Calculated properties

Compound & Space group & Case & Method & Remark & Result \\
\hline
NiPr$_{3}$Sn$_{7}$ & Amm2, orthorhombic & - & r2SCAN & - & second-largest principal plasma energy ħω_p as a fraction of the largest 0.89; total solar absorptance of a smooth, flat surface 37 %; daylight transmittance at a film thickness of 200 nm 0.00 %; −ε′/ε″ (555 nm) 0.15; reflectance at 555 nm 58 %; reflectance difference between polarizations at 555 nm 4 points \\
Co$_{12}$Mn$_{5}$Y$_{2}$ & R3m, rhombohedral & wavelength: 633, thickness: 10 & r²SCAN, for the best-conducting or the mean polarisation & above a zero of ε1 at 1.65 eV that is too damped to count & energy of the lowest-lying plasmon mode for the most conducting or the mean polarization 13.31 eV \\